Simulation summary

α-cristobalite SiO2(101) with a single-silanol density of 4.9 nm⁻², those unreacted O-H bonds that were held in place (5 per cell) around the step O-HfCl3* + H → O-HfCl2* + HCl (earlier: HfCl4 binds at O-H and loses Cl as HCl), supercell cross-section 1.6 nm² by finite-field PBEsol (remark: not checked against measurements; the product may have lower forms; each bond is taken as a local mode) => combined infrared band strength of their stretches following the step, for polarisation normal to the surface 163 km/mol